Computed values

α-cristobalite SiO2(101) slab terminated with F at an areal density of 4.9 nm⁻², etch step (*O)3SiF + HF(g) + H2O(g) → (*O)2SiF2 + *OH + H2O(g) (HF breaking the Si-O back bond, with H2O as the proton's relay), 1.63 nm² cell by r²SCAN+rVV10 (remark: this method missed its lab check on barriers; a better way to the gas may need less; a lower path may exist) → overall energy barrier (largest increase from any state to a subsequent one, including desorption) 1.00 eV
clean TiN (100) facet, reaction RuCp2 → C10H9Ru* + H* (by C-H scission, with the H going to the surface's N; RuCp2 = bis(cyclopentadienyl)ruthenium) at a full inhibitor layer of butanethiol (bound by BuSH → C4H9S* + ½ H2; 5.6 per nm²), less one molecule per cell,, 1.78 nm² cell by rev-vdW-DF2//r²SCAN+rVV10 (remark: not checked against measurements; other bonds change too; the reference layer relaxed to a lower form) → final-state energy with products adsorbed, relative to reactants at infinite separation 2.70 eV
gaseous PtOCl2, name: dichlorooxoplatinum by ωB97M-V//ωB97X-D3(BJ) (remark: a ground state's spin is unsure; spin-contaminated; lacks the spin-orbit correction) → cation relaxation energy (E_relaxed − E_neutral geometry) -0.67 eV
electron-induced heterolytic cleavage RhOF2 → RhOF⁺ + F⁻ in the gas phase by ωB97M-V//ωB97X-D3(BJ) (remark: not checked against measurements) → thermochemical onset at 0 K 10.14 eV